HSE06-D3(BJ)//r2SCAN+rVV10 run on β-Si3N4(0001) surface with 6.0 NH2/nm² and 6.0 NH/nm², reaction N-H* + SiH2(NEt2)2 → N-SiH2(NEt2)* + HNEt2 (first ligand exchange), 1.50 nm² cell (remark: r2SCAN+rVV10 missed its lab check on barriers) finished: activation energy from the adsorbed state = 1.16 eV, transition state energy with respect to the isolated reactants = 0.44 eV, reverse barrier from the adsorbed products = 1.38 eV, maximum uphill energy along the full pathway through desorption, from any state to any later one = 1.16 eV
scalar-relativistic r2SCAN run on an isolated pair of neutral Kr and Ta atoms, lowest electronic state found finished: energy of the second-lowest electron configuration found relative to the lowest at r = 1.6 Å = 0.30 eV, energy of the second-lowest electron configuration found relative to the lowest at r = 1.8 Å = 0.06 eV, energy of the second-lowest electron configuration found relative to the lowest at r = 2 Å = 0.01 eV, energy of the second-lowest electron configuration found relative to the lowest at r = 2.2 Å = 0.03 eV, energy of the second-lowest electron configuration found relative to the lowest at r = 2.4 Å = 0.03 eV, energy of the second-lowest electron configuration found relative to the lowest at r = 2.8 Å = 0.06 eV
transition-state theory on HSE06-D3(BJ)//r2SCAN+rVV10 run on amorphous HfO2 surface bearing 6.7 OH groups per nm², reaction [C6H6N]* + HfI4 → I* + [C6H6N]HfI3 at a full inhibitor layer of aniline (bound by aniline + OH* → C6H6N* + H2O; 4.2 per nm²), 1.19 nm² cell, gas at 10 Pa (remark: not checked against measurements; one patch of a glass that a learned potential made; with estimated vibrations) finished: Arrhenius activation energy for desorption of the gaseous product at 250 °C = 1.16 eV, decadic logarithm of the rate constant for release of the gaseous product from the surface in s⁻¹ at 250 °C = 8.5
scalar-relativistic r2SCAN run on free pair of neutral carbon and neon atoms, lowest electronic state found, the interaction energy over the bare nuclei's repulsion (remark: not checked against measurements) finished: φ(r = 0.7 Å) = 0.0434, φ(r = 0.8 Å) = 0.0284, φ(r = 0.9 Å) = 0.0190, φ(r = 1 Å) = 0.0130, φ(r = 1.1 Å) = 0.00919, φ(r = 1.2 Å) = 0.00666
PBEsol + defect scattering theory run on titanium disilicide in Fddd, silver at the titanium position (Ag_{Ti}), with a the shortest axis and c the longest (remark: not checked against measurements) finished: orientationally averaged specific residual resistivity (dilute limit) = 41.7 μΩ cm per at.%
ωB97M-V//ωB97X-D3(BJ) run on gas-phase dissociative ionization e⁻ + Mo(EtCp)(NO) → Mo(EtCp) + NO⁺ + 2 e⁻ (remark: not checked against measurements; a ground state's spin is unsure) finished: minimum energy thermochemically required for the reaction at 0 K = 12.60 eV
harmonic transition-state theory on rev-vdW-DF2 run on elementary step cyclo[C(CHCH)CHCHCHCHCH]* + O* -> cyclo[C(CHCH)CCHCHCHCH]* + OH* on the Ru(10-15) surface (remark: this method missed its lab check on barriers) finished: 200 °C forward rate constant per site at unit coverages, log10(k/s⁻¹) = -2.4, 300 °C forward rate constant per site at unit coverages, log10(k/s⁻¹) = 0.4, 400 °C forward rate constant per site at unit coverages, log10(k/s⁻¹) = 2.3, base-10 logarithm of the per-site reverse rate constant in s⁻¹ at 300 °C and unit coverages = 2.1
LAK + Boltzmann transport with a constant mean free path run on Ni2VGa in Fm-3m, r2SCAN structure (remark: the same calculation in r2SCAN missed its lab check; the lattice has imaginary phonons at 295 K in one or more functionals) finished: low-field Hall coefficient R0 at T = 295 K = 2.57 ×10⁻¹⁰ m³/C
CCSD(T)//ωB97X-D3(BJ) run on polar dissociation of an isolated HfO2 molecule to HfO⁺ and O⁻ by electron impact (remark: not checked against measurements) finished: minimum energy thermochemically required for the reaction at 0 K = 11.78 eV
r2SCAN+rVV10 run on KTaO3 crystallized in a perovskite lattice, (001) film at +1% biaxial strain, space group Amm2 (remark: not checked against measurements) finished: calculated band-gap energy = 2.7 eV
PBE0-D3(BJ)/SMD//B3LYP-D4 run on F⁻-induced Ge–H bond scission in the SiGe model cluster GeH2(SiH3)–H in water, 3 further explicit waters, etchant at 1 mol/L, direct path with no adduct (remark: this method missed its lab check) finished: Gibbs energy change ΔG for forming the prereaction complex from the separated reactants at 25 °C = 33.6 kJ/mol, G(TS) − ΣG(isolated reactants) at 25 °C for Ge–F formation and Ge–H scission with H transfer = 175.9 kJ/mol, relative Gibbs energy of the post-reaction complex (25 °C, separated reactants as zero) = 61.5 kJ/mol
PBEsol ΔSCF on r2SCAN+rVV10 geometries run on amorphous Al2O3 bearing 7.2 OH groups per square nanometer, surface Al atom (bonded to 5 O, and to F of the adsorbate; 2.1 Å below the adsorbate-free surface's top heavy atom) beside intact adsorbed CH2F2, coverage 0.90 per nm² (remark: its lab check passed, but had no case like this; one small patch, and a learned potential made the glass; the surface is metastable, as it has a lower form) finished: EB(Al 2p3/2) − EB(substrate Al 2p3/2) = 0.87 eV
PBE0-D3(BJ)//ωB97X-D3(BJ) run on gas-phase dissociative electron attachment e⁻ + iPrNH2 → CH3CH(CH2)NH2⁻ + H, parent molecule: isopropylamine (remark: not checked against measurements) finished: minimum energy thermochemically required for the reaction at 0 K = 4.03 eV
rev-vdW-DF2//r2SCAN+rVV10 run on acetic acid adsorbed on bare β-Ga2O3(010), coverage 0.73 per nm², intact (remark: the surface is metastable, as it has a lower form; at best metastable, as a reacted form is lower in r2SCAN+rVV10; a bond of the surface opens) finished: E_slab+ads − E_slab − E_ads,free = -1.83 eV
r²SCAN run on Mo(Ag) Σ3 (111)/[1-10] symmetric tilt grain boundary, bcc Mo host with Ag at the boundary, substituting on the most compressed Mo site, one solute atom per 0.69 nm² (remark: this method missed its lab check) finished: dopant or impurity segregation energy, bulk Mo substitutional site as zero (negative if trapped) = -0.64 eV
r²SCAN run on scandium trialuminide in Pm-3m, unsupported 1.02-nm-thick nanosheet with (100) faces, made, 5 atomic layers, both faces Al-terminated, with 6 Cl atoms/nm² adsorbed in an ordered layer on the top face, 300 K, current along [010] (remark: not checked against measurements) finished: ballistic conductance per unit width at E − EF = -0.2 eV = 6.03 G₀/nm, ballistic conductance per unit width at E − EF = -0.1 eV = 5.47 G₀/nm, ballistic conductance per unit width at E − EF = +0.1 eV = 6.38 G₀/nm, ballistic conductance per unit width at E − EF = +0.2 eV = 7.08 G₀/nm
r2SCAN on r2SCAN+rVV10 geometries run on slab model of the orthorhombic Pca21 ZrO2 (001) surface (free-standing, 6 cation layers), polar axis c, at +3% biaxial strain, bare, faces named by its polarization as cut (remark: not checked against measurements) finished: energy of the corresponding bulk at the same strain with respect to unstrained monoclinic (P21/c) bulk = 112.7 meV per cation
r2SCAN+rVV10 run on Al3O3N (amorphous), reaction Al-O + H2O → Al-OH + H-O of one molecule with one Al-O bond, at one 1.77 Å bond picked for a low product, with the attacked Al bonded to 3 O and 1 N, and the leaving O to 3 Al at angles of 92° and 134° to the bond, before the molecule comes (remark: a learned potential made the glass) finished: net Bader charge of the aluminum atom under attack = 2.46 e, net atomic charge of the leaving O from Bader analysis = -1.66 e
LAK on r2SCAN geometries run on amorphous In-Ga-Zn oxide (In:Ga:Zn = 2:1:1), Zn atom (bonded to 4 O and 1 H; to 4 O without the defect; 1.87 Å from the defect) at interstitial H (charge -1; as H on metal; nearest metals In at 1.8 Å, Zn at 1.9 Å, Zn at 1.9 Å, Zn at 2.3 Å and Ga at 3.2 Å) (remark: such values missed their lab check; a learned potential made the glass; usually not the lowest form at this charge) finished: ⁶⁷Zn quadrupolar coupling constant C_Q = 21.7 MHz
r2SCAN+rVV10 run on wurtzite GaN with Li on 4.17% of the cation sites and Ti on 8.33% of the cation sites, stress-free, one quasi-random Ga42Ti4Li2N48 cell (remark: not checked against measurements) finished: unit-cell dimension a = 3.189 Å, lattice parameter c = 5.171 Å
r²SCAN run on Ir2La3 in R-3 (remark: the structure isn't fully relaxed) finished: hexagonal lattice constant a = 8.917 Å, lattice parameter c (hexagonal setting) = 17.500 Å
r2SCAN on r2SCAN+rVV10 geometries run on amorphous SiO2 bearing 4.1 OH groups per square nanometer, adsorbed product of the step O-SiPh(OMe)2* + H2O → O-SiPh(OH)(OMe)* + MeOH (earlier: SiPh(OMe)3 binds at O-H and loses OMe as MeOH), coverage 0.69 per nm² (remark: one small patch, and a learned potential made the glass; the surface is metastable, as it has a lower form; the product may have lower forms) finished: vacuum level (VL) shift due to the adsorbate, referenced to the adsorbate-free surface = -0.34 eV
r²SCAN run on amorphous 1:1:2 indium-gallium-zinc oxide, Zn atom (bonded to 4 O; 3.53 Å from the defect) at interstitial H (charge -1; as H on metal; nearest metals Zn at 1.7 Å, In at 1.9 Å, Ga at 2.9 Å, Zn at 3.4 Å and Zn at 3.5 Å) (remark: such values missed their lab check; a learned potential made the glass; usually not the lowest form at this charge) finished: ⁶⁷Zn quadrupolar coupling constant C_Q = -12.7 MHz, quadrupole asymmetry parameter η = 0.80
PBEsol run on polar orthorhombic (Pca21) Hf0.5Zr0.5O2 with S on 3.12% of the anion sites, stress-free, one quasi-random Hf16Zr16O62S2 cell, single domain, axis 1 the long one and 3 along the polarization as counted from fluorite (remark: not checked against measurements) finished: C11 = 370 GPa, C22 = 354 GPa, C33 = 340 GPa, C23 = 125 GPa, C13 = 112 GPa, C12 = 159 GPa
PBE0-D3(BJ)//ωB97X-D3(BJ) run on gas-phase EI fragmentation pathway FeBr(CO)3 + e⁻ → [FeBr(CO)2]⁺ + CO + 2e⁻ (remark: not checked against measurements; a ground state's spin is unsure) finished: minimum energy thermochemically required for the reaction at 0 K = 8.67 eV
transition-state theory on rev-vdW-DF2//r2SCAN+rVV10 run on bare Cu(111) surface, reaction [I]* + HfCp(NMe2)3 → NMe2* + [I]Hf(C5H5)(NMe2)2 (HfCp(NMe2)3 = (cyclopentadienyl)tris(dimethylamido)hafnium) at a full inhibitor layer of iodoethane (bound by EtI → C2H5* + I*; 2.7 per nm²), 1.48 nm² cell, gas at 10 Pa (remark: not checked against measurements; from a constrained structure, not a true saddle; with estimated vibrations) finished: log10 k_fwd (k_fwd in s⁻¹, adsorbed reactant) at 250 °C = -5.8
r²SCAN run on a-InGaZnO4, Ga atom (bonded to 5 O; 3.35 Å from the defect) at an O vacancy (charge +2; the missing O was bonded to 2 In and 2 Zn; nearest metals Zn at 2.1 Å, In at 2.3 Å, In at 2.4 Å, Zn at 2.6 Å and Ga at 3.2 Å) (remark: such values missed their lab check; a learned potential made the glass) finished: nuclear quadrupole coupling constant C_Q of ⁷¹Ga = -15.1 MHz, quadrupole asymmetry parameter η = 0.38
r2SCAN + Boltzmann transport with a constant mean free path run on AlNiLu in P-62m, r2SCAN structure (remark: not checked against measurements) finished: orbital magnetoresistance with the field perpendicular to the current (three-axis average, field × mean free path = 100 T nm) = 2.6 %, orbital magnetoresistance with the field perpendicular to the current (three-axis average, field × mean free path = 1000 T nm) = 56 %, longitudinal Lorentz-force magnetoresistance Δρ/ρ0 (three-axis mean, B × mean free path = 100 T nm) = 1.4 %, longitudinal Lorentz-force magnetoresistance Δρ/ρ0 (three-axis mean, B × mean free path = 1000 T nm) = 26 %
HSE06 run on oxygen vacancy in amorphous In–Zn–O (In:Zn = 1:1), mean over 4 sites with 3 In + 1 Zn around the O site, Fermi level at the conduction band minimum, against ½O2 (remark: a learned potential made the glass; not checked against measurements) finished: defect formation energy, q = +2 = 2.33 eV
ωB97M-V/SMD//B3LYP-D4 run on reaction of the HF2⁻ anion with Si(OH)F2–OSiH3 (model compound for SiO2) that cleaves the Si–O linkage in water, 3 further explicit waters, etchant at 1 mol/L, associative path (remark: this method missed its lab check) finished: ΔG‡ at 25 °C (maximum rise in G from the reactants or any prior minimum) = 31.4 kJ/mol, log10 of the Eyring rate constant per bond (s⁻¹) at 25 °C and 1 M etchant = 7.3
PBEsol run on AlIr in Pm-3m, randomly distributed substitutional Al on Ir sites, 2.8 per 100 lattice sites, or 6% of the Ir sites finished: g(EF), electronic density of states per atom at the Fermi level = 0.27 states/(eV atom)
r2SCAN+rVV10 run on the 180° domain wall on (31-40) in wurtzite ZnS, an IDB* with a kink every 3½ cells, whose step moves those kinks finished: average bond length of Zn in the domain interior = 2.326 Å, mean bond length dav of Zn in the domain-wall layer = 2.323 Å, mean Zn bond length at the transition state for domain-wall motion = 2.320 Å